r2SCAN run on ZrAl3-type InPd3 (I4/mmm), ε_biax = -1% in the (100) plane (remark: doubtful: the average over energy may be far from the value at the Fermi level itself, and can even change the other way) finished: density of states N(E) averaged over approximately EF ± 0.2 eV = 0.304 states/eV per atom
optB88-vdW run on Pd2B (Pnnm), -3.6% biaxial strain in the (100) plane finished: density of states N(E) averaged over approximately EF ± 0.2 eV = 0.270 states/eV per atom, strain energy per atom = 15.53 meV per atom, half-trace of the in-plane stress tensor (compression negative) = -5.569 GPa
rev-vdW-DF2 run on Ta2NbAsP2 (Amm2), -1% uniaxial strain along [001] finished: density of states N(E) averaged over approximately EF ± 0.2 eV = 0.172 states/eV per atom, strain energy per atom = 1.063 meV per atom, uniaxial stress (tension positive) = -2.024 GPa
rVV10 run on PtAg5 (P-6m2) finished: density of states N(E) averaged over approximately EF ± 0.2 eV = 0.343 states/eV per atom
r²SCAN+rVV10 run on Co2IrNb (P4/mmm), ε_biax = +1.6% in the (110) plane finished: density of states N(E) averaged over approximately EF ± 0.2 eV = 0.670 states/eV per atom, mean Fermi velocity ⟨vF⟩ = 3.464 10⁵ m/s, strain energy per atom = 11.34 meV per atom, half-trace of the in-plane stress tensor (compression negative) = 8.677 GPa
PBEsol run on MgZnGe (F-43m) finished: density of states N(E) averaged over approximately EF ± 0.2 eV = 0.183 states/eV per atom, mean Fermi velocity ⟨vF⟩ = 8.514 10⁵ m/s, polycrystalline shear modulus in the Voigt-Reuss-Hill approximation = 26.02 GPa, Hill-averaged Young's modulus = 68.50 GPa, single-crystal elastic constant C11 = 88.47 GPa, single-crystal elastic constant C12 = 49.02 GPa
HSE06 run on CuInSn (F-43m) finished: density of states N(E) averaged over approximately EF ± 0.2 eV = 0.315 states/eV per atom, mean Fermi velocity ⟨vF⟩ = 13.12 10⁵ m/s
LAK run on Sc2SbBi (P6_3/mmc), 1.5 GPa finished: density of states N(E) averaged over approximately EF ± 0.2 eV = 0.192 states/eV per atom